{"formula": "LiRbCl2", "sg": "P4/nmm, #129", "case": "(100) slab, d_slab = 11.8 Å", "xc": "r²SCAN", "E_vac − E_CBM [eV]": 1.01}